First-principles data

HSE predicts that a neutral Ca vacancy defect in tetragonal Ca<sub>2</sub>Pt<sub>4</sub>Zn<sub>3</sub>Sn (space group P-4m2) (30-atom cell) has a near-Fermi-level density of states (DOS, window half-width ≈ 0.4 eV) of 0.296 states/eV per atom. r²SCAN gives rhombohedral La<sub>2</sub>RuAlO<sub>6</sub> (space group R-3) an atomic volume of 11.7 Å³ per atom. PET-OMAD-S (machine-learned potential) predicts that tetragonal Ru<sub>2</sub>IrSi<sub>3</sub> (space group P4/mmm) has a ΔH<sub>f</sub> of -0.62 eV atom⁻¹. PET-MAD-S 1.6+D3(BJ) (machine-learned potential) gives trigonal NaLiZnTe<sub>2</sub> (space group P3m1) an atomic volume of 25.1 Å³ per atom. N12 gives tetragonal Sr<sub>4</sub>Mn<sub>3</sub>ReSi<sub>4</sub> (space group I-42m) an atomic volume of 22.7 Å³ per atom. SCAN+rVV10 gives W on the Ti site (site 2 of 2) in orthorhombic Ta<sub>5</sub>Ti<sub>3</sub>C<sub>8</sub> (space group C222) (1 in 6) a near-Fermi-level density of states (DOS, window half-width ≈ 0.4 eV) of 0.299 states/eV per atom. GGA-PBEsol gives a (100) film of BaRh2GeP (about 8 Å thick, with Ru for the outermost Rh) a mean nearest-neighbor separation of 2.493 Å, a thickness t measured between outermost atomic centres of 6.666 Å and a nearest-neighbour separation between a substitutional atom and the host film of 2.238 Å. LAK predicts that Se on the O site in a sheet of LaOAt (1 in 8) has a conduction band minimum below the vacuum level of 2.72 eV. DFT-LDA predicts that W on the Cu site in tetragonal copper aluminum ditelluride (CuAlTe<sub>2</sub>) (space group I-42d) (1 in 8) has a cell spin magnetic moment of 0.982 μB and a maximum spin magnetic moment on a single atom of 0.569 μB. HSE gives the (100) orthorhombic Ba<sub>2</sub>CuO<sub>3</sub> surface (space group Immm) (9.4 Å film) an E<sub>vac</sub> − E<sub>F</sub> of 2.71 eV. r²SCAN predicts that monoclinic Hf<sub>2</sub>Ta<sub>3</sub>Sb<sub>4</sub> (space group Cm) has a mass density of 11.52 g/cc, a mean nearest-neighbor separation of 2.839 Å, an a of 14.71 Å, a b-axis length of 3.620 Å, a c of 10.34 Å and a ∠(a, c) of the conventional cell of 133.4 deg. GGA-PBEsol predicts that Mo on the Nb site (site 3 of 7) in trigonal TiNb<sub>7</sub>Al<sub>4</sub>C<sub>4</sub> (space group P3m1) (3.57% Mo) has a near-Fermi-level density of states (DOS, window half-width ≈ 0.4 eV) of 0.368 states/eV per atom. HSE predicts that tetragonal Ba<sub>5</sub>Ga (space group P4/mmm) has a near-Fermi-level density of states (DOS, window half-width ≈ 0.2 eV) of 1.139 states/eV per atom. r²SCAN gives a neutral La vacancy defect in tetragonal SrLaTi<sub>2</sub>O<sub>6</sub> (space group I-42m) (40-atom cell, from the pure elements) an energy of formation of 3.60 eV. r²SCAN gives the (10-10) rhombohedral MgLa<sub>3</sub>Zn<sub>4</sub> surface (space group R-3m) (4.4 Å film) a mean nearest-neighbor separation of 2.931 Å, a geometric slab thickness excluding atomic radii of 3.582 Å and a closest atom–atom distance of 2.807 Å. HSE gives a (100) film of Co3Pt2Ni4 (about 11 Å thick (on the ordered crystal's own axes), with Fe for the outermost Ni) a near-Fermi-level density of states (DOS, window half-width ≈ 0.2 eV) of 0.232 states/eV per atom, a spin polarisation near the Fermi level of -13.67 % and a maximum spin magnetic moment on a single atom of 3.533 μB. HSE predicts that Ti on the Ir site (site 1 of 2) in orthorhombic TaIr (space group Pmma) (1 in 12) has an energy of substitution of 1.58 eV. HSE gives the (010) surface of monoclinic scandium niobate (ScNbO<sub>4</sub>) (space group C2/c) (10.5 Å film) (remark: doubtful: the cells may differ in a second way, such as a distortion that only some of them made, so their differences needn't come from the stated change) an IP of 7.58 eV. r2SCAN+SOC gives triclinic Ta<sub>2</sub>V<sub>2</sub>C<sub>3</sub> (space group P-1) a near-Fermi-level density of states (DOS, window half-width ≈ 0.4 eV) of 0.471 states/eV per atom. HSE gives rhombohedral Sc<sub>4</sub>C<sub>2</sub>F (space group R-3m) a near-Fermi-level density of states (DOS, window half-width ≈ 0.4 eV) of 0.464 states/eV per atom. r²SCAN predicts that hexagonal Gd2O3 (space group P-3m1) has a maximum spin magnetic moment on a single atom of 6.750 μB. r²SCAN gives Sr on the Rb site in cubic Rb<sub>2</sub>KCoH<sub>6</sub> (space group Fm-3m) (1 in 8) an energy of substitution of 0.12 eV. GGA-PBEsol gives the (11-20) rhombohedral InGa<sub>2</sub>B<sub>2</sub>P<sub>5</sub> surface (space group R3m) (7.3 Å film) a computed lowest direct bandgap of 0.841 eV. PBEsol+U gives Ti on the Sb site in monoclinic RhSbO<sub>4</sub> (space group P2<sub>1</sub>/c) (25% Ti) (remark: doubtful) a cell spin magnetic moment of 0.170 μB and a maximum spin magnetic moment on a single atom of 0.062 μB.